formula; case; theory; remark; result
SiHF3/IrSi(011), Si-terminated, axes b < a < c; -; optB88-vdW//rev-vdW-DF2; the same calculation in rev-vdW-DF2 missed its lab check; "E_ad (negative = bound) -0.31 eV; formation energy (gas-phase references: HF, SiH4, H2) -4.37 eV"
octafluorocyclobutane adsorbed on Si0.5Ge0.5(100)-(2×1), with one H on each dimer atom; coverage 0.82 per nm², intact; r2SCAN+rVV10; "not checked against measurements; one random arrangement of the alloy"; energy of adsorption, negative when adsorption is favorable -0.31 eV